Simulation summary

Within RPBE//r2SCAN+rVV10, the reaction O-H* + O-GaEt2* → (O)2GaEt* + C2H6 (later ligand exchange; following O-H* + GaEt3 → O-GaEt2* + C2H6; the grafted Ga is bonded to two O of the surface) on amorphous InGaZnO4 with a surface OH concentration of 6.9 per nm² (1.16 nm² surface cell) (remark: r2SCAN+rVV10 missed its lab check on barriers; a higher saddle may lie on the way; a lower path may exist; one patch of a glass that a learned potential made) is found to have a ΔE‡ of 1.69 eV and a reverse activation barrier measured from the adsorbed final state of 0.58 eV.
Within ωB97M-V//r2SCAN+rVV10, the etch step (*O)SiF3 + HF(g) + H2O(g) → *OH + H2O(g) + SiF4(g) (HF breaking the last Si-O back bond, with H2O as the proton's relay; once the site has reacted with 2 HF) on amorphous SiO2 with 4.1 OH per nm² (at a site where one Si atom starts bonded to F at 1.57, F at 1.57, F at 1.57, O at 1.59 Å, 1.45 nm² cell) (remark: r2SCAN+rVV10 missed its lab check on barriers; one patch of a glass that a learned potential made; one site of one small amorphous model; the surface is metastable, as it has a lower form) is found to have an intrinsic barrier from the adsorbed state of 0.58 eV, an energy of the transition state relative to the isolated reactants of -0.76 eV and a reverse reaction barrier with the products still adsorbed of 0.22 eV.
Within ωB97M-V//r2SCAN+rVV10, the reaction O-H* + ZrCl4 → O-ZrCl3* + HCl (first ligand exchange) on hexagonal La2O3(0001) hydroxylated to 10.0 OH/nm² (1.20 nm² surface cell) (remark: r2SCAN+rVV10 missed its lab check on barriers; a higher saddle may lie on the way) is found to have an activation energy referenced to an intermediate of 0.90 eV, an apparent activation energy (TS relative to the separated reactants) of -3.25 eV, an Ea,rev (from an intermediate) of 0.90 eV and an energetic span δE, max(Ej − Ei) with state j after state i, desorption included of 1.40 eV.
Within HSE06-D3(BJ)//r2SCAN+rVV10, the reaction AlCl3(g) → AlCl2* + Cl* (dissociative adsorption; AlCl2 goes to the N atom and Cl to the In atom) at two bonded surface atoms (bare In and bare N) on InN(10-10) surface without adsorbates (1.61 nm² surface cell) (remark: r2SCAN+rVV10 missed its lab check on barriers; the saddle may be that of another motion) is found to have a forward reaction barrier from the adsorbed state of 0.61 eV, an apparent activation energy (TS relative to the separated reactants) of -3.46 eV and a reverse activation energy of 0.89 eV.
The reaction PHC(CH3)3* → PC(CH3)3* + H* (decomposition of an adsorbed fragment; the group's H moves to a surface Ge atom that is three or more bonds from its site, and its P atom bonds to a surface Ge atom that is two bonds from its site) at the two atoms of one dimer (Ge-PHC(CH3)3 and Ge-H) on otherwise bare Ge(001)-(2×1) (2.56 nm² surface cell) was studied in HSE06-D3(BJ)//r2SCAN+rVV10 (remark: r2SCAN+rVV10 missed its lab check on barriers), where its ΔE‡ equals 1.50 eV and its reverse activation energy equals 1.16 eV.
Within r2SCAN+rVV10, the etch step (*N)2SnF2 + HF(g) + H2O(g) → (*N)SnF3···*NH + H2O(g) (HF adding across the Sn-N back bond, with H2O as the proton's relay; once the site has reacted with 1 HF; Sn in place of the reacting Si atom; the site also has a dative bond to *NH2) on β-phase Si3N4 (0001) surface functionalized with NH2 at 6.0 groups/nm² and NH at 6.0 groups/nm² (1.50 nm² surface cell) (remark: this method missed its lab check on barriers; a proton is already shared or passed in the adsorbed state) is found to have a ΔE‡ relative to the adsorbed reactants of 0.62 eV.
Within HSE06-D3(BJ)//r2SCAN+rVV10 with a ωB97M-V cluster correction, the etch step (*GeH)(*Si)2Si(OH) + HF(g) + HF(g) → (*GeH)(*Si)SiF(OH) + *SiH + HF(g) (HF breaking the Si-Si back bond, with a second HF as the proton's relay) on OH/H-terminated Si0.5Ge0.5(100) (OH on Si and H on Ge in each dimer, alternating sides of the row) (reactant geometry at Si: r(Si–O) = 1.66, r(Si–Si) = 2.35 and 2.36, r(Si–Ge) = 2.47 Å, scissile bond 2.35 Å, A_cell = 1.22 nm²) (remark: r2SCAN+rVV10 missed its lab check on barriers; one random arrangement of the alloy) is found to have a ΔE‡ relative to the adsorbed reactants of 1.70 eV, an E(TS) − E(separated reactants) of 0.43 eV and an E(TS) − E(adsorbed products) of 1.62 eV.
Within r2SCAN+rVV10, the reaction Si-H* + AlMe3 → Si-Me* + AlHMe2 (ligand's swap with surface hydrogen) on Si(100)-2×1 fully terminated by H–Si–Si–H dimers (1.18 nm² supercell) (remark: not checked against measurements) is found to have a barrier height ΔE‡ referenced to the adsorbed reactant state of 0.91 eV, a ΔE‡ relative to separated reactants of 0.41 eV, an E(TS) − E(adsorbed products) of 0.90 eV and an overall barrier height including desorption, max(Ej − Ei) over all states i and later states j of 0.91 eV.
The reaction W-O + H2O → W-OH + H-O of one molecule with one W-O bond in WO3 in the amorphous state (scission of a representative 1.83 Å bond, with 6 O around the attacked tungsten and 2 W subtending 112° at the leaving oxygen) was studied in rev-vdW-DF2 on r2SCAN+rVV10 geometries (remark: barely checked against measurements; a learned potential made the glass; other bonds change too; its cells are open ones, with large voids; probably about 0.2 eV too low, to judge by coupled cluster on molecules; the search is unsure in glasses with a metal; includes the molecule's move from another atom, where it may react more easily; the attacked bond doesn't fully break), where its activation barrier ΔE‡ referenced to the molecule's most stable precursor state at the bond equals 1.63 eV.
The etch step *NH + HF(g) → F (on 1 Ga) + *NH-H (HF splitting its H-F bond) on GaN(10-10), with one OH on each top Ga and one H on each top N (0.99 nm² cell) was studied in r2SCAN+rVV10 (remark: not checked against measurements), where its ΔE‡ relative to the adsorbed reactants equals 1.79 eV, its E(TS) − E(separated reactants) equals 0.92 eV and its reverse activation energy equals 0.28 eV.
Within RPBE//r2SCAN+rVV10, the etch step (*F)3(*O)2(*OH)HfF → the surface without it + HfF4(g) (HfF4 leaving; once the site has reacted with 4 HF) on pristine monoclinic HfO2(001) (1.06 nm² surface cell) (remark: not checked against measurements; it's only for a move to another site; the saddle may be that of another motion; the surface is metastable, as it has a lower form) is found to have a kinetic barrier of 0.36 eV and a reverse reaction barrier with the products still adsorbed of 0.57 eV.
The etch step F(g) → F (on its neighbour Si), with the surface's C-Si parted (the first reaction of F• near the C-Si back bond of (*Si)3CF) on fully F-passivated 4H-SiC(000-1) surface, with one F bonded to every outermost C atom (0.98 nm² surface cell) was studied in HSE06-D3(BJ)//r2SCAN+rVV10 (remark: this method missed its lab check on barriers; another bond may react more easily; on the hexagonally stacked one of this polytype's two terraces; semilocal DFT tends to lower or remove radicals' barriers), where its intrinsic barrier from the adsorbed state equals 0.19 eV and its energy of the transition state relative to the isolated reactants equals 0.16 eV.
The ligand transfer F* + Si(CH3)4 → CH3* + SiF(CH3)3, which hands CH3 to a top Y atom (originally bonded to 3 O and 3 F) on fluorine-terminated bixbyite-type Y2O3(111) with a F surface density of 3.1 nm⁻² (1.94 nm² surface cell) was studied in RPBE//r2SCAN+rVV10 (remark: r2SCAN+rVV10 missed its lab check on barriers; the reagent may bind far more strongly at the surface's O), where its intrinsic barrier from the adsorbed state equals 3.32 eV and its highest overall barrier between any state and a later state, with the desorption step counted equals 3.56 eV.
Within r2SCAN+rVV10, the reaction O-H* + SnMe(NMe2)3 → O-SnMe(NMe2)2* + HNMe2 (first ligand exchange) on hydroxylated α-Al2O3(0001) with 15.3 bridging OH per nm² (1.37 nm² supercell) (remark: this method missed its lab check on barriers) is found to have a barrier height ΔE‡ referenced to the adsorbed reactant state of 0.70 eV, a ΔE‡ relative to separated reactants of -0.45 eV and an E(TS) − E(adsorbed products) of 0.01 eV.
Within r2SCAN+rVV10, the reaction O-H* + SiH3(NiPr2) → O-SiH3* + HNiPr2 (first ligand exchange) on hydroxylated MgO(111), with 13.1 bridging OH per nm² (0.91 nm² cell) (remark: this method missed its lab check on barriers; a higher saddle may lie on the way; a lower path may exist) is found to have a barrier height ΔE‡ referenced to the adsorbed reactant state of 0.83 eV, a ΔE‡ relative to separated reactants of 0.27 eV, an E(TS) − E(adsorbed products) of 1.95 eV and an overall barrier height including desorption, max(Ej − Ei) over all states i and later states j of 0.83 eV.
Within r2SCAN+rVV10, the reaction SiH2Cl2(g) → SiH2Cl* + Cl* (dissociative adsorption; SiH2Cl goes to the N atom and Cl to the Al atom) at two bonded surface atoms (bare Al and bare N) on clean AlN(11-20) (1.07 nm² cell) (remark: this method missed its lab check on barriers; no saddle was found; the barrier from the intact adsorbed state is unknown) is found to have an energy barrier from the path's initial state of 0.00 eV.
Within HSE06-D3(BJ)//r2SCAN+rVV10, the reaction H* + H* → H2(g) (recombinative desorption) at an adatom and the nearest rest atom (Ge-H and Sn-H) on otherwise clean Ge(111)-(2×2) with adatoms (1.66 nm² surface cell) (remark: r2SCAN+rVV10 missed its lab check on barriers) is found to have a ΔE‡ of 1.26 eV and a reverse activation barrier measured from the adsorbed final state of 1.06 eV.
Within rev-vdW-DF2//r2SCAN+rVV10, the etch step *GaCl + HCl(g) → *GaCl-Cl + H (on 1 As), where Cl is shared with Ga (HCl splitting its H-Cl bond; once the site has reacted with 1 HCl) on bare GaAs(110) slab (1.35 nm² surface cell) (remark: not checked against measurements; a barrierless path may exist; a higher saddle may lie on the way; a lower path may exist; the molecule first splits at other atoms; the saddle covers only a later part of the step) is found to have a barrier height above the first point on the reaction path of 0.86 eV and an E(TS) − E(separated reactants) of -0.20 eV.
The reaction Te-O + NH3 → Te-NH2 + H-O of one molecule with one Te-O bond in TeO2 in the amorphous state (on average for 3 bonds taken as representative) was studied in PBE0-D3(BJ) on r2SCAN+rVV10 geometries (remark: barely checked against measurements; a learned potential made the glass; probably about 0.2 eV too low, to judge by coupled cluster on molecules; many such bonds gave no path; at some sites the attacked bond doesn't fully break; at some sites a higher saddle may lie on the way; at some sites it includes the molecule's move from another atom, where it may react more easily), where its activation barrier ΔE‡ referenced to the molecule's most stable precursor state at the bond equals 1.74 eV.